gaseous tert-butylhydrazine (tBuNHNH2), C atom (bonded to N and 3 C), isolated gas-phase molecule / RPBE ΔSCF on r2SCAN+rVV10 geometries / E_B(C 1s) (E_vac = 0, calibrated to one experimental line): 291.18 eV / C 1s binding energy shift relative to C bonded to 4 H in gas-phase CH4: 0.34 eV
bare cubic TaN(100), distorted, surface Ta atom (bonded to 5 N, and to O of the adsorbate; 0.1 Å below the adsorbate-free surface's top heavy atom; Ta-N 1.96 to 2.72 Å, Ta-adsorbate O 1.92 Å) beside reacted O3 (split into 3 × O (on Ta)), coverage 0.65 per nm² / PBEsol ΔSCF on r2SCAN+rVV10 geometries (remark: its lab check passed, but had no case like this; the thin slab distorts; the surface is metastable, as it has a lower form; the slab is probably too thin, so it may be 0.4 eV off; other products may be lower) / tantalum 4f7/2 core-electron binding energy shift (ΔCEBE) from the same level in the substrate: 0.13 eV